Calculations on B3 Ni1 Ta2 (Fmmm, No. 69) with DFT-r2SCAN yield an interband contribution to ε2 at 0.5 eV of 78, an interband contribution to ε2 at 0.75 eV of 44, an interband contribution to ε2 at 1 eV of 29, an interband contribution to ε2 at 1.25 eV of 21, an interband contribution to ε2 at 1.5 eV of 23 and an interband contribution to ε2 at 2 eV of 18. With DFT-r2SCAN, we obtain for Ga1 Ge1 Ru2 (P4/mmm, No. 123) a ΔEf of -0.29 eV atom⁻¹.